First-principles data

[PBEsol] Ir (Fm-3m), (3 3 -1)-oriented surface, unreconstructed, vicinal to (110) (remark: not checked against measurements): electron work function = 5.16 eV
[r2SCAN] CoSi2 (Fm-3m), (111) cleavage through a layer of substitutional N on Si sites, fluorite-type structure, 2.05 N per nm² or 1 per 4 primitive cells of the plane, neutral cell, cut between atomic planes 1.53 Å apart, with Si outermost on both sides, with N on the relaxed surface after cleaving (remark: r2SCAN probably overstates the clean faces' magnetism): electron work function (of the face with N) = 5.03 eV